Simulation summary

According to ωB97X-D3(BJ), the transition state of the gas-phase protolysis PtF6 + CH3SH → Pt(CH3S)F5 + HF (triplet path, step 2 of 2) has an integrated spin density on the atoms of reactant 1 of 0.50.